DFT results

When the etch step (*Si)Si(OH)3 + H2O(g) + NH3(g) → *SiH + NH3(g) + Si(OH)4(g) (H2O breaking the last Si-Si back bond, with NH3 as the proton's relay; once the site has reacted with 2 H2O) on H-terminated Si(111) (one H per surface Si atom) (in-plane cell area of 1.15 nm²) is calculated with r²SCAN+rVV10 (remark: may include the relief of strain in an etched pit), the zero-point correction to the reaction energy (from the separated reactants to the separated products) is 0.00 eV.

When the ligand transfer F* + Hhfac → hfac* + HF, which hands hfac to a top In atom (originally bonded to 6 F) on InF3(01-12) facet (cell area 1.17 nm²) is calculated with r²SCAN+rVV10 (remark: the product has a lower form), the zero-point correction to the reaction energy (from the separated reactants to the separated products) is -0.11 eV.

We ran r²SCAN+rVV10 on the reaction Br* + H* → HBr(g) (recombinative desorption) at the two atoms of one dimer (Ge-Br and Ge-H) on Si(001)-(2×1) with all other surface sites capped by H (surface supercell of 2.36 nm²) and found that its zero-point correction to the reaction energy (to the separated products) is -0.07 eV.

When the reaction Hf-O + H2 → Hf-H + H-O of one molecule with one Hf-O bond in HfSiO4 in the amorphous state (one typical site with d(Hf–O) = 2.07 Å, CN(attacked Hf) = 6 O, CN(leaving O) = 1 Si + 2 Hf, angles at O = 100° and 141° to this bond) is calculated with r²SCAN+rVV10 (remark: a learned potential made the glass; other bonds change too; the attacked bond doesn't fully break), the zero-point correction to the reaction energy (from the free gas and the empty glass) is 0.27 eV.

We ran r²SCAN+rVV10 on the etch step *RuF4 + *F → RuF5(g) (the Ru is an adatom, and takes F from the terrace) on F-covered Ru(0001) (8.9 F atoms per nm² on the terrace) (cell area 1.01 nm²) (remark: the open-shell product is less sure) and found that its zero-point correction to the reaction energy (to the separated products) is 0.00 eV.

When the etch step (*NH)2(*O)SiF + H(g) → (*NH)(*O)SiHF + *NH• (H• breaking the Si-N back bond, from the Si side; NH in place of two of the site's O neighbours) on α-cristobalite SiO2(101) with a single-silanol density of 4.9 × 10^14 cm⁻² (cell area 1.63 nm²) is calculated with r²SCAN+rVV10 (remark: the product is barely a minimum), the zero-point correction to the reaction energy (from the separated reactants to the product) is 0.16 eV.

When the etch step (*Ge)2(*GeCl)GeCl → (*Ge)2GeCl2 + *Ge (Cl moving from its neighbour; once the site has reacted with 1 Cl2) on bare Ge(100)-p(2×2) buckled-dimer surface (cell area 1.28 nm²) is calculated with r²SCAN+rVV10 (remark: other bonds change too; the product isn't quite the equation's), the zero-point correction to the reaction energy is -0.01 eV.

We ran r²SCAN+rVV10 on the reaction 2 Bi (top layer) → Bi2(g) + a dimer vacancy (desorption of a group V dimer) at the two atoms of one dimer (bare Bi and bare Bi) on clean Si(001)-2×1, with its top layer of Bi (2.36 nm² cell) (remark: for the first to leave a perfect terrace) and found that its zero-point correction to the reaction energy (to the separated products) is -0.06 eV.

When the reaction InMe3 → InMe2* + Me* (dissociative adsorption) on pristine Ir(111) surface (surface supercell of 1.02 nm²) is calculated with r²SCAN+rVV10, the zero-point correction to the reaction energy (from the separated reactants to the product) is 0.05 eV.

When the reaction Al-N + HF → Al-F + H-N of one molecule with one Al-N bond in AlN in the amorphous state (for a single typical 1.9 Å bond, target Al 4-fold coordinated by N, leaving N 4-fold by Al at 112°, 116° and 121° to the bond) is calculated with r²SCAN+rVV10 (remark: a learned potential made the glass; other bonds change too; the molecule falls apart with no barrier; the attacked bond doesn't fully break), the zero-point correction to the reaction energy (from the free gas and the empty glass) is 0.08 eV.

We ran r²SCAN+rVV10 on the reaction Al-O + H2S → Al-SH + H-O of one molecule with one Al-O bond in Al2O3 in the amorphous state (at a typical 1.77 Å bond making Al–O–Al angles of 127° and 130°, target Al bonded to 5 O, leaving O to 3 Al) (remark: a learned potential made the glass; other bonds change too; the molecule falls apart with no barrier; the attacked bond doesn't fully break; includes a lasting rearrangement of the glass) and found that its zero-point correction to the reaction energy (from the free gas and the empty glass) is 0.19 eV.

When the etch step *AlF + *F → AlF2(g) (the Al is an adatom, and takes F from the terrace) on RuAl(110), terrace coverage 4.0 F/nm² (cell area 1.00 nm²) is calculated with r²SCAN+rVV10 (remark: r2SCAN+rVV10's magnetism here may be an artefact; the open-shell product is less sure), the zero-point correction to the reaction energy (to the separated products) is -0.04 eV.

We ran r²SCAN+rVV10 on the reaction O-Hf(NMe2)3* + O3 → O-Hf(NMe2)2(NMeCH2-OOOH)* (oxidant's insertion; following O-H* + Hf(NMe2)4 → O-Hf(NMe2)3* + HNMe2; the grafted Hf is bonded to two O of the surface) on hydroxylated m-HfO2(-111) with 2.3 terminal and 2.3 bridging OH groups per nm² (surface supercell of 1.31 nm²) and found that its zero-point correction to the reaction energy (from the separated reactants to the product) is 0.14 eV.

When the reaction Cl* + H* → HCl(g) (recombinative desorption) at the two atoms of one dimer (Si-Cl and Si-H) on otherwise clean Si(001)-2×1, with one Sn atom in the nearest like top site that isn't bonded to the site (2.36 nm² cell) is calculated with r²SCAN+rVV10, the zero-point correction to the reaction energy (to the separated products) is -0.08 eV.

We ran r²SCAN+rVV10 on the reaction In(CH3)3(g) → In(CH3)2* + CH3* (dissociative adsorption) at two atoms of one trimer (bare As and bare As) on bare GaAs(111)B surface in its (2×2) phase (surface supercell of 1.66 nm²) (remark: other bonds change too) and found that its zero-point correction to the reaction energy (from the separated reactants to the product) is 0.10 eV.

We ran r²SCAN+rVV10 on the etch step *PtCl2 + *Cl → PtCl3(g) (the Pt is an adatom, and takes Cl from the terrace) on Cl-covered Pt(111) (0.9 Cl atoms per nm² on the terrace) (cell area 1.07 nm²) (remark: its electronic state is in doubt; the open-shell product is less sure) and found that its zero-point correction to the reaction energy (to the separated products) is -0.03 eV.

We ran r²SCAN+rVV10 on the etch step *NbCl3 + *Cl → NbCl4(g) (the Nb is an adatom, and takes Cl from the terrace) on Cl-covered Nb(110) (3.3 Cl atoms per nm² on the terrace) (cell area 1.23 nm²) (remark: the open-shell product is less sure) and found that its zero-point correction to the reaction energy (to the separated products) is -0.03 eV.

We ran r²SCAN+rVV10 on the etch step Cl2(g) → 2 Cl (each on 1 Ti) (Cl2 breaking its Cl-Cl bond) on unpassivated TiN(100) surface (cell area 1.16 nm²) and found that its zero-point correction to the reaction energy (from the separated reactants to the product) is 0.02 eV.

When the reaction Mg(C5H5)2(g) → MgC5H5* + C5H5* (dissociative adsorption; MgC5H5 goes to the Ga atom and C5H5 to the N atom) at two top atoms that surface each other across a trough (bare Ga and bare N) on clean (11-20) face of GaN (surface supercell of 1.14 nm²) is calculated with r²SCAN+rVV10 (remark: one fragment hasn't reached its own site), the zero-point correction to the reaction energy (from the separated reactants to the product) is 0.05 eV.

When the ligand transfer F* + BCl3 → Cl* + BFCl2, which hands Cl to a top Mg atom (originally bonded to 5 F) on MgF2(110) (1.58 nm² cell) is calculated with r²SCAN+rVV10 (remark: the ligand ends on another atom), the zero-point correction to the reaction energy (from the separated reactants to the separated products) is 0.01 eV.

When the etch step *MoBr2 + *Br → MoBr3(g) (the Mo is an adatom, and takes Br from the terrace) on Br-covered Mo(110) (3.6 Br atoms per nm² on the terrace) (cell area 1.12 nm²) is calculated with r²SCAN+rVV10 (remark: other bonds change too; the open-shell product is less sure), the zero-point correction to the reaction energy (to the separated products) is -0.03 eV.

We ran r²SCAN+rVV10 on the etch step (*N)2SiF2 + HF(g) + NH3(g) → (*N)SiF3 + *NH + NH3(g) (HF breaking the Si-N back bond, with NH3 as the proton's relay; once the site has reacted with 1 HF) on non-crystalline Si3N4 with areal densities of 4.3 fluorine atoms/nm² and 4.3 NH groups/nm² (Si site, starting coordination 2 F (1.58, 1.58 Å) + 2 N (1.72, 1.74 Å), rupture of the 1.72 Å bond, lateral cell area 1.16 nm²) (remark: its edge-sharing tetrahedra may be unusually reactive; one patch of a glass that a learned potential made; one site of one small amorphous model; the surface is metastable, as it has a lower form) and found that its zero-point correction to the reaction energy (from the separated reactants to the separated products) is 0.12 eV.

When the reaction Si-N + H2O → Si-OH + H-N of one molecule with one Si-N bond in Si2N2O in the amorphous state (one representative scissile bond of 1.75 Å making angles of 87° and 134° at N, first shells: 1 O and 3 N around the attacked Si, 3 Si around the leaving N) is calculated with r²SCAN+rVV10 (remark: a learned potential made the glass; other bonds change too; the attacked bond doesn't fully break), the zero-point correction to the reaction energy (from the free gas and the empty glass) is 0.14 eV.

When the reaction Si2H6(g) → SiH3* + SiH3* (dissociative adsorption) at two neighbouring atoms of a step's edge (bare Si and bare Si) on stepped 4H-SiC(000-1) surface with bilayer steps, H-terminated except at the reaction site (surface supercell of 2.62 nm²) is calculated with r²SCAN+rVV10 (remark: a structure isn't fully relaxed; its electronic state is in doubt), the zero-point correction to the reaction energy (from the separated reactants to the product) is 0.09 eV.